First-principles data

With r2SCAN, with a whole hole, we obtain for cubic CoSi26C27 in F-43m (element: Co, hole: whole) (remark: may be 1 to 2 eV off in a magnet with no gap) a first inflection of the Co K edge with a whole hole of 7716.8 eV, a first peak of the Co K edge with a whole hole of 7717.5 eV and a tallest peak of the Co K edge with a whole hole of 7734.0 eV.